Computed values

| crystal | functional | remark | activation enthalpy at 298 K (one step) [kJ/mol] |
|---|---|---|---|
| gas-phase reaction ZnCl(NEt2) → ZnHCl + EtN=CHMe | r²SCAN-D4//PBE0-D3(BJ) | not checked against measurements | 165.2 |
| the gas-phase reaction CH3NCHC(CH2)OH → CH2CCHNCH2 + H2O | CCSD(T)//PBE0-D3(BJ) | the same calculation in ωB97M-V missed its lab check on main-group barriers | 353.1 |